Calculated properties

Compound; Symmetry; System; Method; Calculated bandgap energy [eV]
AsS2Y3(10-10); P-3m1; 6.8 Å thick film; vdW-DF2; 0.0